antiperovskite Gd3AlC; r²SCAN; wavelength (dip in reflectance) 420 nm; reflectance (dip in reflectance) 41 %
Ba3Ag2Sn4 [C2/m]; r²SCAN; wavelength (dip in reflectance) 450 nm; reflectance (dip in reflectance) 39 %
Sr2NiRhSn4 [Amm2]; r²SCAN; wavelength (dip in reflectance) 590 nm; reflectance (dip in reflectance) 40 %
Y2PSe [R-3m]; r²SCAN; wavelength (dip in reflectance) 640 nm; reflectance (dip in reflectance) 9 %
Sc5TiPt6 [Immm]; r²SCAN; wavelength (dip in reflectance) 450 nm; reflectance (dip in reflectance) 20 %
TiFeRuIr [F-43m]; r²SCAN; wavelength (dip in reflectance) 560 nm; reflectance (dip in reflectance) 54 %
CaMnCoP2 [I-4m2]; r²SCAN; wavelength (dip in reflectance) 480 nm; reflectance (dip in reflectance) 34 %
Ni3AlB [P63/mmc]; r²SCAN; wavelength (dip in reflectance) 560 nm; reflectance (dip in reflectance) 33 %